Crystal & System & Functional & Remark & Result \\
\hline
amorphous indium gallium zinc oxide with an atomic ratio of In:Ga:Zn = 3:2:1 & O atom (bonded to 3 In and 1 Zn at 2.06 to 2.27 Å), defect-free quenched configuration #5 & LAK on r²SCAN geometries & such values missed their lab check; a learned potential made the glass & quadrupole coupling C_Q of ¹⁷O 2.87 MHz \\
gaseous ZrF4(NCMe)⁻ & doublet, rearranged, anion of: (acetonitrile)tetrafluorozirconium & ωB97X-D3(BJ) & - & Hirshfeld charge on the Zr atom 0.70 e; least positive Hirshfeld charge on one F atom -0.34 e; most positive Hirshfeld charge on one F atom -0.32 e; Hirshfeld spin population on the Zr atom 0.19; lowest Hirshfeld spin population on one F atom 0.01; highest Hirshfeld spin population on one F atom 0.02 \\